DFT results

Task: estimate the transition-state theory on r2SCAN+rVV10 result for the reaction Ru(dmbd)(CO)3 → Ru(dmbd)(CO)2* + CO (Ru(dmbd)(CO)3 = tricarbonyl(2,3-dimethylbutadiene)ruthenium) on monoclinic HfO₂(-111) hydroxylated to 2.3 OH/nm² at terminal sites and 2.3 OH/nm² at bridging sites (1.31 nm² supercell, gas pressure 10 Pa) (remark: not checked against measurements; with estimated vibrations).
Answer: Arrhenius activation energy for product desorption into the gas phase at 250 °C 0.63 eV, lg(A/s⁻¹), desorption of the gaseous product, T = 250 °C 13.6 and log10 of the first-order rate constant for desorption of the gaseous product in s⁻¹ at 250 °C 7.6